Q: What does r2SCAN meta-GGA give for HfZr5N6 [P-62m]?
A: The energy of formation is -1.7 eV/atom.